First-principles data

At the LC-ωPBE-D3(BJ)/SMD//B3LYP-D4 level, the aqueous cleavage of the Si-O bond of SiH3-OSiH3 (a cluster model of hydrogen silsesquioxane) by F⁻ (3 further explicit waters, etchant at 1 mol/L, associative path) (remark: this method missed its lab check; the change with temperature is unreliable; rough, as its top isn't a saddle) shows a log10 of the Eyring rate per bond in s⁻¹ (80 °C, 1 mol/L of etchant) of 0.2.

At the HSE06 hybrid DFT level, regular network O atom close to the interface in model 2 of amorphous SiO2 on amorphous InGaZnO4 (2.1 Å into the amorphous InGaZnO4 from interface 2, total charge +1, reaction: O-H → H on another O, sought towards the channel's middle) (remark: one path at one site in one model; an end point may not be fully relaxed; the reactants have a lower arrangement; not checked against measurements) shows a forward barrier of 0.67 eV and a reaction energy (final less initial state) of -1.02 eV.

According to HSE06-D3(BJ)//r2SCAN+rVV10, the reaction AsH3(g) + CH3* → AsH2* + CH4(g) (exchange with a surface group; the molecule's H atom bonds to the surface group's C atom, and the rest of the molecule stays on the surface) at a surface Ga atom at the trench's edge on otherwise clean GaAs(001)-β2(2×4) (a neighbouring As bears H, 2.55 nm² cell) (remark: not checked against measurements) has an adsorption energy before reaction (negative if bound) of -0.84 eV, a reaction energy (from the separated reactants to the separated products) of -0.36 eV, a reaction energy (from the separated reactants to the adsorbed products, before desorption) of -0.67 eV and a desorption energy of the gaseous product of 0.31 eV.

At the PBE0-D3(BJ)//ωB97X-D3(BJ) level, the gas-phase ion-pair formation e⁻ + Pt(CO)2(NCMe) → Pt(CO)2⁻ + MeCN⁺ + e⁻ (NCMe: acetonitrile) (remark: not checked against measurements) shows a thermochemical threshold energy at 0 K of 11.17 eV.

At the r2SCAN+rVV10//rev-vdW-DF2 level, the SiF3CH3_ads → SiF2CH3_ads + F_ads step on the Ru/Si-terminated surface of CsCl-type RuSi(110) (remark: the same calculation in rev-vdW-DF2 missed its lab check) shows an activation barrier from the adsorbed reactant of 1.18 eV and an energy of the transition state relative to the gas-phase reactant of 0.83 eV.

According to r2SCAN meta-GGA, an O atom (bonded to 1 Ga and 2 Zn; to 1 Ga and 3 Zn without the defect; 3.47 Å from the defect) at interstitial H (charge -1; as H on metal; nearest metals Zn at 1.6 Å, Zn at 1.7 Å, Zn at 2.7 Å, Zn at 3.0 Å and Zn at 3.0 Å) in amorphous multicomponent oxide with In, Ga and Zn cations in a mole ratio of 1:3:6 (remark: such values missed their lab check; a learned potential made the glass; usually not the lowest form at this charge; the sign means little, as η is near 1) has a quadrupole coupling C_Q of ¹⁷O of 3.90 MHz and a field-gradient asymmetry η of 0.94.

According to LAK, NbHg3F6 in P-31m (r2SCAN structure) (remark: without dispersion, so weakly bound layers or chains may lie too far apart) has a product ρλ of resistivity and mean free path (constant mean free path, along a) of 16.5 ×10⁻¹⁶ Ω m², a product ρλ of resistivity and mean free path (constant mean free path, along c) of 188000 ×10⁻¹⁶ Ω m² and a product ρλ of resistivity and mean free path (constant mean free path, from the conductivity's mean over directions) of 24.7 ×10⁻¹⁶ Ω m².

According to detailed balance with unit sticking on optB88-vdW//rev-vdW-DF2, the Al(N,N'-dimethylacetamidinate)Cl2 fragment on Al/Ir-terminated IrAl(110) (Me-amd: N,N'-dimethylacetamidinate) (remark: the same calculation in rev-vdW-DF2 missed its lab check on binding energies) has a log10 of the desorption rate constant in s⁻¹ (200 °C) of -1.0, a log10 of the desorption rate constant in s⁻¹ (300 °C) of 2.8 and a log10 of the desorption rate constant in s⁻¹ (400 °C) of 5.4.